Computed values

1. displacement of one H2O from [Ba(H2O)9]²⁺(aq) by C2H4NO2⁻(aq) to form [Ba(C2H4NO2)(H2O)8]⁺(aq), ligand, in any protonation state: glycinate: ωB97M-V/SMD//B3LYP-D4 with 12 explicit outer waters (remark: this method missed its lab check; the method's mean absolute error on like measurements is 2.5 log units) log10 of the binding constant at 25 °C 1.7, standard Gibbs energy of reaction at 25 °C -9.6 kJ/mol
2. gaseous GaMe3(py), name: trimethyl(pyridine)gallium: ωB97M-V//ωB97X-D3(BJ) C 2p share of the extra electron's orbital in the relaxed anion 72 %, N 2p share of the extra electron's orbital in the relaxed anion 25 %, root-mean-square radius of the extra electron's orbital in the relaxed anion 2.0 Å
3. bare monoclinic HfO2(-111), C atom (bonded to H, O and 2 C) of intact adsorbed AlMe2(OiPr), coverage 0.76 per nm²: r2SCAN ΔSCF on r2SCAN+rVV10 geometries (remark: not checked against measurements) core-level C 1s binding-energy shift (relative to C bonded to H, O and 2 C in gaseous AlMe2(OiPr)) -0.06 eV, initial-state part of the C 1s shift (relative to C bonded to H, O and 2 C in gaseous AlMe2(OiPr)) 1.22 eV, final-state (screening) part of the C 1s shift (relative to C bonded to H, O and 2 C in gaseous AlMe2(OiPr)) -1.28 eV
4. NiSi(010) (clean surface, Pnma indexing, b = shortest axis), O atom (bonded to C and Al, and to Si of the surface) of intact adsorbed AlMe2(OiPr), surface concentration Γ = 0.44 nm⁻²: r2SCAN on r2SCAN+rVV10 geometries (remark: the thin slab distorts; the surface is metastable, as it has a lower form; at best metastable, as a reacted form is lower) Bader charge of O (ground state) -1.48 e, Bader charge of O (with the core hole, counting its charge) -0.90 e, adsorbate's gain of Bader electrons with the core hole (which overstates the charge transfer) 0.34
5. amorphous In-Ga-Zn-O (In:Ga:Zn = 4:2:3), O atom (neighbours Zn at 1.96 Å (which has 4 O), In at 2.02 Å (5 O), In at 2.08 Å (5 O)), pristine, quenched model 5, 1 eV broadening, energies calibrated against the measured ZnO peak: LAK with a full core hole on r2SCAN geometries (remark: such values missed their lab check; a learned potential made the glass) onset of the O K-edge absorption (where the cross-section reaches 0.25 Mb) 530.84 eV, centroid of the O K-edge absorption (over 528 to 548 eV) 538.46 eV, peak energy of the O K-edge absorption (1st of 4 peaks) 532.7 eV, peak energy of the O K-edge absorption (2nd of 4 peaks) 534.8 eV, peak energy of the O K-edge absorption (3rd of 4 peaks) 537.4 eV, peak energy of the O K-edge absorption (4th of 4 peaks) 540.5 eV
6. Sb_3 supported on non-terminated Ge(100) with a p(2×2) buckled-dimer structure, lowest total energy among the structures sampled, no cluster-surface reaction: GGA-PBEsol (remark: the same calculation in r2SCAN+rVV10 missed its lab check; may include a change of the surface itself; the intact adatom is only metastable) binding energy per atom against isolated adatoms (positive if bound) 0.39 eV, energy to detach one atom as an isolated adatom -0.05 eV
7. bare monoclinic-phase ZrO2 (001) substrate, surface Zr atom (bonded to 5 O, and to O of the adsorbate; 1.2 Å below the adsorbate-free surface's top heavy atom; one of 2 alike) beside reacted MoO2Cl2 (split into ClMoO2 (on O and Zr) and Cl (on Zr)), surface concentration Γ = 0.93 nm⁻²: r2SCAN+rVV10 (remark: the surface is metastable, as it has a lower form; other products may be lower) shortest bond length Zr-O 1.96 Å, longest bond length Zr-O 2.30 Å, bond length Zr-O (to the adsorbate) 2.14 Å
8. near-interfacial Ti atom occupying one Si site in a stack of SiO2 on the polar planes of 4H-SiC, SiC side of interface 2 between C-face 4H-SiC(000-1) and SiO2, depth 1.3 Å, site with bonds to 4 C: HISS (remark: one site in one model; includes a wider rearrangement of the stack; its depth differs with its charge) transition level above valence band of 4H-SiC (0/-2) 3.08 eV
9. missing O atom with 2 H atoms added, near the boundary of amorphous La2O3 on amorphous SiO2, 1.6 Å into the a-SiO2 from interface 1: HISS (remark: one site in one model; the passivant doesn't stay bonded at the defect; the defect moves or rebonds away from this site; an unsure charge correction; its depth differs with its charge; the same calculation in HSE06 missed its lab check) transition level above valence band of amorphous La2O3 (+4/0) 3.30 eV
10. β-Ga2O3 (C2/m), Ca on Ga's site next to Fe on Ga's site, in its lowest form at each charge: HSE (remark: the supercell may bias an open shell's anisotropy; not checked against measurements) lowest principal value of the elastic dipole (positive if it expands the crystal) (charge +1, Fermi level at the valence band top) 7.0 eV, middle principal value of the elastic dipole (positive if it expands the crystal) (charge +1, Fermi level at the valence band top) 8.7 eV, highest principal value of the elastic dipole (positive if it expands the crystal) (charge +1, Fermi level at the valence band top) 12.9 eV
11. amorphous indium zinc oxide with an atomic In:Zn ratio of 1:1, O atom (bonded to 3 In and 1 Zn; 3.94 Å from the defect) at an O vacancy holding one H (charge -1; as H on metal; the missing O was bonded to 1 In and 2 Zn; nearest metals Zn at 1.7 Å, Zn at 1.9 Å, In at 2.1 Å, Zn at 3.3 Å and Zn at 3.5 Å): r²SCAN (remark: such values missed their lab check; a learned potential made the glass; it may ionize in a larger cell; metals trap two of the electrons, and in HSE06 such forms are almost never as stable as charge +1) quadrupole coupling C_Q of ¹⁷O 1.40 MHz, field-gradient asymmetry η 0.84
12. amorphous indium gallium oxide with an atomic In:Ga ratio of 1:5, O atom (neighbours Ga at 1.84 Å (which has 4 O), Ga at 1.89 Å (3 O), In at 2.48 Å (6 O); 2.78 Å from the defect) at interstitial H (charge -1; as H on metal; nearest metals Ga at 1.6 Å, Ga at 2.9 Å, In at 3.4 Å, In at 3.4 Å and Ga at 3.5 Å): r²SCAN (remark: not checked against measurements; a learned potential made the glass; usually not the lowest form at this charge; without the cell's charged background, about 0.2 eV higher per unit of positive charge; with the core hole its sign may differ) initial-state O 1s binding-energy shift (relative to its element's mean in the defect-free film) -0.07 eV, initial-state O 1s binding-energy shift (relative to the same atom without the defect) -0.27 eV
13. product complex of the gas-phase oxygen transfer IrCl3 + N2O → IrOCl3 + N2, total spin 1: PW6B95-D3(BJ)//ωB97X-D3(BJ) (remark: not checked against measurements; strong spin-orbit coupling is left out) enthalpy at 298 K relative to the separated reactants -119.3 kJ/mol
14. molybdenum monocarbide (P-6m2), Os substituting for Mo, rich limits from the elemental reference phases or the onset of spontaneous vacancy formation, neglecting secondary compound phases: PBEsol on r2SCAN geometries (remark: not checked against measurements) solution energy (Mo-rich, Os from bulk Os) 0.79 eV, solution energy (C-rich, Os from bulk Os) 0.34 eV
15. indium monophosphide (F-43m), nitrogen on the phosphorus sublattice at the In-core 30° Shockley partial dislocation, Burgers vector 1/6⟨112⟩, line along ⟨110⟩, glide plane (111), core structure: glide set, with its core atoms paired along the line, one defect per 16.7 Å of line: HSE06 on r2SCAN geometries (remark: the same calculation in r2SCAN missed its lab check in Si) binding energy to the dislocation (positive if they attract, charge 0) 0.38 eV
16. zincblende gallium monophosphide, Sb substituting for Ga, charge -1, spin 1/2, about C3v symmetry, nucleus: Ga with 4 P at 2.35 to 2.37 Å, 3.29 Å from the atom with the most spin, mean of 3 alike: DD-PBE0 on HSE06 geometries net spin on the atom (in its Voronoi cell) 0.019 electrons
17. Zn2SnO4 (P4122) with Si/(Si+Zn) = 3.12% (7.7×10²⁰ cm⁻³), neutral dopant in a periodic supercell, site coordinated by 4 O, undoped r2SCAN lattice parameters, site symmetry 2, without SOC: TASK on r2SCAN geometries (remark: the same calculation in HSE06 missed its lab check; another form is close in energy, and other methods may prefer it) calculated change in the band gap on doping (between the host-like band edges) -0.147 eV
18. adsorbate-free RuO2(110), ordered monolayer of the thiol C12H26S (R-SH → RS* + H*, R = dodecyl, H* on a surface anion), coverage 3.4 molecules nm⁻², 2 per surface cell: rev-vdW-DF2 (remark: not checked against measurements; r2SCAN+rVV10's magnetism here may be an artefact) work function of the uncoated surface 5.68 eV
19. H-terminated Si(111), reaction GeH3(g) + H* → GeH4(g) (abstraction by a radical) at a surface Si atom, surface supercell of 1.15 nm²: r2SCAN+rVV10 (remark: this method missed its lab check on barriers; a barrierless path may exist) activation barrier (from the adsorbed state) 0.07 eV, transition-state energy (relative to the separated reactants) -0.12 eV, reverse barrier (from the adsorbed products) 0.29 eV, overall barrier (largest rise from any state to a later one, desorption included) 0.15 eV
20. amorphous SiO2 with a free OH density of 1.4 nm⁻², etch step (*O)2Si(OH)2 + H2O(g) + H2O(g) → (*O)Si(OH)3 + *OH + H2O(g) (H2O breaking the Si-O back bond, with a second H2O as the proton's relay; once the site has reacted with 1 H2O), four-coordinate Si site, Si-O = 1.61/1.63/1.63/1.64 Å in the initial state, 1.61 Å bond dissociates, 1.45 nm² periodic cell: r2SCAN+rVV10 (remark: one patch of a glass that a learned potential made; one site of one small amorphous model; the surface is metastable, as it has a lower form) calculated gap of the thin slab with its surface states (before the step) 6.00 eV, calculated gap of the thin slab with its surface states (after the step, with any gaseous product gone) 5.79 eV
21. an O vacancy holding one H in amorphous In-Si oxide (In:Si = 5:1), mean over 5 sites with 2 In + 1 Si around the site: HSE (remark: a learned potential made the glass; not checked against measurements; the RPA puts such levels lower in energy; some of its traps are shallow in r2SCAN, and may ionise in a larger cell; leaves out sites that trap nothing; at some sites another trap is over 1 eV lower) transition level below conduction band (+1/-1) -1.09 eV, transition level below conduction band (+1/-1, after any downhill hop at each charge) -1.12 eV
22. amorphous indium zinc oxide with an atomic In:Zn ratio of 2:1, In atom (with a share of the trapped electrons; neighbours O at 2.20, 2.20, 2.25 and 2.30 Å; nearest metal Zn at 2.60 Å; 1.84 Å from the defect) at an O vacancy (charge 0; the missing O was bonded to 1 In and 2 Zn; nearest metals Zn at 1.7 Å, In at 1.8 Å, Zn at 2.4 Å, In at 3.5 Å and In at 3.5 Å): r²SCAN (remark: such values missed their lab check, which had only other elements; a learned potential made the glass; includes a lasting rearrangement of the glass) quadrupole coupling C_Q of ¹¹⁵In -240 MHz, field-gradient asymmetry η 0.79
23. single Fe atom adsorbed on the pristine β-Si3N4(0001) surface: transition-state theory on r2SCAN+rVV10 (remark: this method missed its lab check on barriers; the surface is metastable, as it has a lower form) rate per path of hopping in the easiest direction (25 °C) 1.6e-16 s⁻¹, rate per path of hopping in the easiest direction (100 °C) 8.1e-11 s⁻¹, rate per path of hopping in the easiest direction (250 °C) 0.00025 s⁻¹, rate per path of hopping in the easiest direction (400 °C) 1.0 s⁻¹
24. acid hydrolysis of the B-O bond in B(OH)2-OSi(OH)3 (a borosilicate glass cluster model) with H3O⁺ in aqueous solution, with 2 extra explicit water molecules and 1 M etchant, via an associative route: DLPNO-CCSD(T)/CBS//B3LYP-D4 plus ωB97M-V/SMD solvation (remark: this method missed its lab check; probably too high, as the hydronium must stay beside the bond) Gibbs energy barrier at 25 °C (largest rise from the reactants or any minimum reached first) 73.2 kJ/mol, log10 of the Eyring rate per bond in s⁻¹ (25 °C, 1 mol/L of etchant) 0.0
25. the gas-phase protolysis WOF4 + CH3C(O)OH → WO(CH3C(O)O)F3 + HF: collision-limit rate theory on ωB97M-V//ωB97X-D3(BJ) (remark: this method missed its lab check on rates; no saddle was found, and the real rate may be far lower; a second search found a slower path, over a saddle) log10 of an upper bound on the reaction probability per collision (100 °C, high-pressure limit) -1.4, log10 of an upper bound on the reaction probability per collision (200 °C, high-pressure limit) -1.4, log10 of an upper bound on the reaction probability per collision (300 °C, high-pressure limit) -1.3, log10 of an upper bound on the reaction probability per collision (400 °C, high-pressure limit) -1.3
26. vanadium(III) nitride (P-6m2), vacancy-assisted Ir migration, at a V lattice site with a paired V vacancy, rich limits bounded by the pure elements or by spontaneously forming vacancies, no competing compounds included: RPBE on r2SCAN geometries (remark: the same calculation in r2SCAN missed its lab check; diffusion in real samples may be far faster) activation energy of diffusion with equilibrium vacancies (V-rich) 6.12 eV, activation energy of diffusion with equilibrium vacancies (N-rich) 4.18 eV
27. a Si vacancy near the interface of SiO2 on Si(001) (model 3), 4.9 Å into the Si from interface 1, at a site bonded to 4 Si: HSE (remark: one site in one model; this method missed its lab check) isotropic Si-29 hyperfine coupling of the atom with the most spin (charge state +1) -264.9 MHz
28. HCOOH adsorbed on Mo(110) precovered with 3.6 PF3 per nm², 1.12 nm² cell: rev-vdW-DF2 net Bader charge on the adsorbate -0.87 e, work function change on adsorption -0.23 eV, highest harmonic wavenumber of the adsorbate 3410 cm-1
29. arsenic(III) selenide (C2/m), Co interstitial: r2SCAN+rVV10 Bader charge of the Co atom (defect charge +3) 0.56 e, Bader charge of the Co atom (defect charge +1) 0.57 e, Bader charge of the Co atom (defect charge 0) 0.37 e
30. S-substitutional Ti in freestanding ML 1T-HfS2: rev-vdW-DF2 (remark: the same atoms are lower as another defect; its spin or shape changed in this method; such values missed their lab check) transition level above valence band (0/-1) 1.31 eV, transition level below conduction band (0/-1) -0.09 eV, transition level relative to the vacuum level (0/-1) -5.21 eV
31. short-circuited Pt(111)/Hf0.5Zr0.5O2(111)/Pt(111) capacitor with the film in the ferroelectric Pca2_1 phase, 6 cation planes thick, ordered alloy, fcc Pt strained to fit the film, abrupt single-domain model, polarization counted from cubic fluorite, with Ta in place of all the outermost cations and 1/2 O added for each outermost cation at its top interface, at the bottom electrode: PBEsol on r2SCAN+rVV10 geometries (remark: the same calculation in r2SCAN+rVV10 missed its lab check; an electrode reconstructed; includes any change in the interface's bonding) change in the electron barrier on polarization switching (pointing away from the electrode minus toward it) -0.07 eV
32. bixbyite indium sesquioxide, Ti substituting for In adjacent to a native O interstitial, charge state -1, at the In site coordinated by 6 O at 2.13–2.23 Å: r²SCAN (remark: such values missed their lab check) initial-state O 1s binding-energy shift from the perfect crystal (one atom 3.2 Å from the defect's centre) -0.38 eV, initial-state O 1s binding-energy shift from the perfect crystal (one atom 3.4 Å from the defect's centre, the lower in value of 2 sorts there) -0.80 eV, initial-state O 1s binding-energy shift from the perfect crystal (one atom 3.4 Å from the defect's centre, the higher in value of 2 sorts there) -0.37 eV, initial-state O 1s binding-energy shift from the perfect crystal (one atom 3.5 Å from the defect's centre, the lower in value of 2 sorts there) -0.84 eV, initial-state O 1s binding-energy shift from the perfect crystal (one atom 3.5 Å from the defect's centre, the higher in value of 2 sorts there) -0.19 eV